crystal & space group & method & formation energy [eV/atom] \\
\hline
Zn$_{2}$CuAg$_{12}$ & Immm, #71 & PBEsol & 0.00 \\
LaSeO & Cmce & SevenNet-l3i5 (machine-learned potential) & -2.63 \\